## amorphous InGaZnO4 with a low mass density of 5.24 g cm⁻³, O atom (bonded to 1 In and 2 Ga; 3.58 Å from the defect) at an O vacancy (charge 0; the missing O was bonded to 2 In and 1 Zn; nearest metals In at 1.6 Å, In at 1.7 Å, Zn at 2.2 Å, Ga at 3.2 Å and Zn at 3.3 Å)
r2SCAN results
remark: such values missed their lab check; a learned potential made the glass
¹⁷O quadrupole coupling constant (C_Q): 3.83 MHz
ηQ: 0.29